Formula & Symmetry & System & Functional & Remark & Result \\
\hline
Ag (silver) & No. 225 & unsupported (111) film with a thickness of 0.71 nm, made, 3 layers of atoms, upper face decorated with ordered fluorine adatoms (6.9 nm⁻²), J ∥ [10-1], T = 300 K & r2SCAN & not checked against measurements & ballistic conductance per unit width at E − E_F = -0.2 eV 5.40 G₀/nm; ballistic conductance per unit width at E − E_F = -0.1 eV 5.50 G₀/nm; ballistic conductance per unit width at E − E_F = +0.1 eV 5.46 G₀/nm; ballistic conductance per unit width at E − E_F = +0.2 eV 5.56 G₀/nm \\
Ru (ruthenium) & No. 194 & unsupported (11-20) film with a thickness of 0.68 nm, made, 5 layers of atoms, upper face decorated with ordered nitrogen adatoms (5 nm⁻²), J ∥ [0001], T = 300 K & r2SCAN & not checked against measurements; magnetic here, unlike the bulk, perhaps spuriously; functionals differ widely on its moments & ballistic conductance per unit width at E − E_F = -0.2 eV 7.76 G₀/nm; ballistic conductance per unit width at E − E_F = -0.1 eV 8.33 G₀/nm; ballistic conductance per unit width at E − E_F = +0.1 eV 7.76 G₀/nm; ballistic conductance per unit width at E − E_F = +0.2 eV 7.36 G₀/nm \\
TiSi2 (titanium disilicide) & No. 70 & unsupported (111) film with a thickness of 1.24 nm, made, shortest axis a, longest axis c, slab of 20 atomic planes terminated by Si on both sides, cut 0.28 Å above the next Si plane, top face carrying an ordered N layer at 4.4 atoms nm⁻², at 300 K with current in the [10-1] direction & RPBE on rescaled r2SCAN geometries & not checked against measurements & ballistic conductance per unit width at E − E_F = -0.2 eV 6.29 G₀/nm; ballistic conductance per unit width at E − E_F = -0.1 eV 6.30 G₀/nm; ballistic conductance per unit width at E − E_F = +0.1 eV 5.07 G₀/nm; ballistic conductance per unit width at E − E_F = +0.2 eV 4.64 G₀/nm \\
Al3Ir & No. 194 & unsupported (10-10) film with a thickness of 1.94 nm, made, thickness 16 atomic layers, two Al-terminated surfaces, T = 300 K, I ∥ [0001] & PBEsol + non-self-consistent spin-orbit coupling on rescaled r2SCAN geometries & not checked against measurements; partly reconstructed from the ideal cut & ballistic conductance per unit width at E − E_F = -0.2 eV 4.28 G₀/nm; ballistic conductance per unit width at E − E_F = -0.1 eV 4.49 G₀/nm; ballistic conductance per unit width at E − E_F = +0.1 eV 4.52 G₀/nm; ballistic conductance per unit width at E − E_F = +0.2 eV 4.97 G₀/nm \\
IrSi (iridium monosilicide) & No. 62 & unsupported (001) film with a thickness of 1.26 nm, made, 16 atomic planes, Si termination top and bottom, bulk-truncated d_12(Si–Ir) = 0.89 Å, 300 K, I ∥ [010] & RPBE on rescaled r2SCAN geometries & not checked against measurements & width-normalized ballistic conductance 10.9 G₀/nm; ballistic conductance normalised to cross-sectional area 0.666 ×10¹⁵ S/m²; (G_bal/A)/(G_bal/A)_bulk 0.986; electrical conductivity normalized to the bulk value for the same constant relaxation time 0.809 \\
Os2Al3 & No. 139 & unsupported (110) film with a thickness of 0.44 nm, made, at 300 K, for charge transport in the [1-1-1] direction in a slab of 2 atomic planes & r2SCAN & not checked against measurements & width-normalized ballistic conductance 2.14 G₀/nm; ballistic conductance normalised to cross-sectional area 0.378 ×10¹⁵ S/m²; (G_bal/A)/(G_bal/A)_bulk 1.26; electrical conductivity normalized to the bulk value for the same constant relaxation time 0.871 \\
TiAl (titanium aluminide) & No. 123 & unsupported (110) film with a thickness of 2.95 nm, made, indices referred to the 4-atom cell, 21 layers, both surfaces Al-terminated, 300 K, current along [1-10] & RPBE on rescaled r2SCAN geometries & not checked against measurements; functionals differ widely on its moments & ballistic conductance per unit width at E − E_F = -0.2 eV 27.9 G₀/nm; ballistic conductance per unit width at E − E_F = -0.1 eV 28.4 G₀/nm; ballistic conductance per unit width at E − E_F = +0.1 eV 27.5 G₀/nm; ballistic conductance per unit width at E − E_F = +0.2 eV 26.3 G₀/nm \\
PtAl2 (platinum dialuminide) & No. 225 & unsupported (110) film with a thickness of 0.42 nm, made, at 300 K, for charge transport in the [1-10] direction in a slab of 2 atomic planes & RPBE on rescaled r2SCAN geometries & not checked against measurements & ballistic conductance per unit width at E − E_F = -0.2 eV 4.70 G₀/nm; ballistic conductance per unit width at E − E_F = -0.1 eV 4.47 G₀/nm; ballistic conductance per unit width at E − E_F = +0.1 eV 5.44 G₀/nm; ballistic conductance per unit width at E − E_F = +0.2 eV 4.59 G₀/nm \\
Pd2Si (palladium silicide) & No. 189 & unsupported (11-20) film with a thickness of 0.32 nm, made, 5 atomic planes, asymmetric terminations, upper surface ending in Pd and cut 0.44 Å above the next Pd plane, 300 K, current parallel to [0001] & PBEsol on rescaled r2SCAN geometries & not checked against measurements & ballistic conductance per unit width at E − E_F = +0.1 eV 1.56 G₀/nm; ballistic conductance per unit width at E − E_F = +0.2 eV 2.15 G₀/nm \\
TaP (tantalum phosphide) & No. 109 & unsupported (001) film with a thickness of 1.14 nm, made, 8-atomic-layer asymmetric slab, ordered N adsorption on the Ta-terminated top side at 9 × 10¹⁴ atoms/cm², 300 K, conduction along the low-conductance in-plane <100> axis & r2SCAN & not checked against measurements & width-normalized ballistic conductance 4.91 G₀/nm; ballistic conductance normalised to cross-sectional area 0.334 ×10¹⁵ S/m²; (G_bal/A)/(G_bal/A)_bulk 6.53; electrical conductivity normalized to the bulk value for the same constant relaxation time 4.55 \\
AuAl2 (purple plague) & No. 225 & unsupported (110) film with a thickness of 2.97 nm, made, at 300 K, for charge transport in the [1-10] direction in a slab of 14 atomic planes & r2SCAN & not checked against measurements & ballistic conductance per unit width at E − E_F = -0.2 eV 25.2 G₀/nm; ballistic conductance per unit width at E − E_F = -0.1 eV 24.9 G₀/nm; ballistic conductance per unit width at E − E_F = +0.1 eV 24.2 G₀/nm; ballistic conductance per unit width at E − E_F = +0.2 eV 22.5 G₀/nm \\
TaSi2 (tantalum disilicide) & No. 180 & unsupported (10-11) film with a thickness of 0.78 nm, made, 20 atomic planes, both surfaces truncated at the Si plane 0.67 Å above the next Si plane, current in the [11-2-3] direction at 300 K & PBEsol + non-self-consistent spin-orbit coupling on rescaled r2SCAN geometries & not checked against measurements & width-normalized ballistic conductance 1.90 G₀/nm; ballistic conductance normalised to cross-sectional area 0.190 ×10¹⁵ S/m²; (G_bal/A)/(G_bal/A)_bulk 0.503; electrical conductivity normalized to the bulk value for the same constant relaxation time 0.157 \\
NbAs (niobium arsenide) & No. 109 & unsupported (112) film with a thickness of 1.13 nm, made, 10 atomic planes, asymmetric terminations, Nb-terminated upper surface with an ordered array of 3.2 O adatoms per nm², 300 K, current parallel to [11-1] & r2SCAN & not checked against measurements; magnetic here, unlike the bulk, perhaps spuriously; functionals differ widely on its moments; very sensitive to the Fermi level & width-normalized ballistic conductance 0.323 G₀/nm; ballistic conductance normalised to cross-sectional area 0.0221 ×10¹⁵ S/m²; (G_bal/A)/(G_bal/A)_bulk 0.743; electrical conductivity normalized to the bulk value for the same constant relaxation time 0.276; percentage of ballistic conductance carried by majority-spin electrons 74 %; ballistic conductance relative to the clean film along the same crystal direction 0.305 \\
TaC & Fm-3m & free-standing 1.93 nm thick (111) film, 15 atomic layers, both faces Ta-terminated, 300 K, current along [1-21] & RPBE on rescaled r2SCAN geometries & not checked against measurements & width-normalized ballistic conductance 13.3 G₀/nm; ballistic conductance normalised to cross-sectional area 0.527 ×10¹⁵ S/m²; (G_bal/A)/(G_bal/A)_bulk 0.483; electrical conductivity normalized to the bulk value for the same constant relaxation time 0.263 \\
NiSi (nickel monosilicide) & No. 62 & unsupported (001) film with a thickness of 1.11 nm, made, conduction along [010] at 300 K, slab of 16 atomic layers cleaved to leave Si 0.59 Å above the underlying Ni plane on each face, ordered array of 5.9 N adatoms per nm² on the upper face & RPBE on rescaled r2SCAN geometries & not checked against measurements & width-normalized ballistic conductance 8.63 G₀/nm; ballistic conductance normalised to cross-sectional area 0.590 ×10¹⁵ S/m²; (G_bal/A)/(G_bal/A)_bulk 1.05; electrical conductivity normalized to the bulk value for the same constant relaxation time 0.744; ballistic conductance relative to the clean film along the same crystal direction 1.13 \\
HfN & Fm-3m & free-standing 1.35 nm thick (100) film, 6 atomic layers, 300 K, current along [001] & PBEsol on rescaled r2SCAN geometries & not checked against measurements & ballistic conductance per unit width at E − E_F = -0.2 eV 15.3 G₀/nm; ballistic conductance per unit width at E − E_F = -0.1 eV 15.0 G₀/nm; ballistic conductance per unit width at E − E_F = +0.1 eV 14.8 G₀/nm; ballistic conductance per unit width at E − E_F = +0.2 eV 14.9 G₀/nm \\